DFT results

Calculations on one impact of a neutral 15 eV He atom on pristine W(100) (incident along the normal, on a line that passes 0.77 Å from W at the top and 1.23 Å from W 1.5 Å below the top, slab at 0 K) with r2SCAN molecular dynamics (remark: one trajectory, not a mean) yield a kinetic energy of the remaining atoms at the end of the simulation (99 fs) of 0.25 eV, a final potential energy gain after 99 fs of 0.55 eV and an energy extracted by the damping forces emulating the rest of the solid over the whole 99 fs run of 0.01 eV.